DFT results

Compound  Case  Theory  Remark  Potential energy change ΔV at 5.42 fs along the trajectory [eV]  Potential energy change ΔV at 11.14 fs along the trajectory [eV]  Potential energy change ΔV at 16.38 fs along the trajectory [eV]  Potential energy change ΔV at 23.51 fs along the trajectory [eV]  Potential energy change ΔV at 31.67 fs along the trajectory [eV]  Potential energy change ΔV at 39.13 fs along the trajectory [eV]
amorphous HfO2 with 6.7 OH per nm², then with OH replaced by F at 3.3 per nm²  recoil ejection of F from the surface, F atom 1.93 Å below the topmost atom, with 2 F-Hf bonds to the surface, 9.932 eV recoil along the outward surface normal, 1.19 nm² cell, 0 K, single trajectory  r2SCAN molecular dynamics  the fragment may still share charge with the slab where its flight was stopped; a learned potential made the glass  0.60  2.06  3.47  4.80  5.64  6.19